With the bands' velocities (r2SCAN, with PBEsol's spin-orbit correction), we obtain for A15 Mo₃Sn a ħω_p (r2SCAN, incl. any SOC correction) of 5.27 eV.